ordered CaTa0.75Nb0.25N2 (space group P2/m, monoclinic) | r²SCAN | net magnetic moment μ: 0.00 μB/atom
ordered Cs0.5K0.5MgHF2 (space group I4/mmm, tetragonal) | r2SCAN+rVV10 | ΔEf: -2.46 eV atom⁻¹
K3SrSi8 (space group P-3m1, trigonal) | r²SCAN | calculated E_gap: 0.00 eV
RuOsB4 (space group P-6m2, hexagonal) | r²SCAN | calculated E_gap: 0.00 eV
Au3Sn (space group Pm-3m, cubic) | r2SCAN+rVV10 | volume per atom: 18.7 Å^3/atom
KTaSe2 (space group P63/mmc, hexagonal) | r2SCAN+rVV10 | calculated E_gap: 0.86 eV
NaLi2As (space group Pnma) | r²SCAN | G-modulus: 15.5 GPa | Young's modulus: 39.3 GPa
Ba2SiSb4 (space group P-1) | Boltzmann equation in r2SCAN | relative coherence contribution to the lattice thermal conductivity at 300 K (BTE, r2SCAN): 8.26 % | average phonon linewidth-to-frequency ratio at 300 K from the Boltzmann transport equation with r2SCAN: 1.82 %